Simulation summary

- tetragonal TiGeO4 [I41/a, tetragonal]: PBEsol volume 9.4 Å³ per atom
- rhombohedral MgZnSeTe [R3m, rhombohedral], -1.6% biaxial strain in the (0001) plane: SevenNet-l3i5 (machine-learned potential) volume 27.9 Å³ per atom
- LuScGa4S8 [C2/m]: r²SCAN bulk modulus 75 GPa
- rhombohedral InGaAl3P5 [R3m, rhombohedral]: r²SCAN (remark: without LO-TO splitting) highest zone-center phonon frequency 470 cm⁻¹
- rhombohedral Zn2BiS [R-3m, rhombohedral]: PBEsol density of states within about 0.2 eV of the Fermi level 0.268 states/eV per atom, mean Fermi velocity 8.735 10⁵ m/s, shear modulus (Hill average) 26.93 GPa, Young's modulus (Hill average) 71.53 GPa, elastic constant C11 113.5 GPa, elastic constant C12 51.25 GPa
- trigonal CaLa2Te3 [P-3m1, trigonal]: PBEsol elastic constant C33 70.28 GPa, elastic constant C44 43.87 GPa, Poisson's ratio (Hill average) 0.294, longitudinal speed of sound in a polycrystal 3.752 km/s, transverse speed of sound in a polycrystal 2.028 km/s, elastic Debye temperature 212.0 K
- orthorhombic InAl3P2SbAs [Amm2, orthorhombic]: r²SCAN longest distance from In to its first shell of neighbours 2.694 Å
- rhombohedral ordered InAs0.25Sb0.75 [R3m, rhombohedral]: TASK density of states within about 0.2 eV of the Fermi level 0.022 states/eV per atom